With r²SCAN0, we obtain for Mg$_2$TiGeO$_6$ (R3) a computed band gap of 6.3 eV.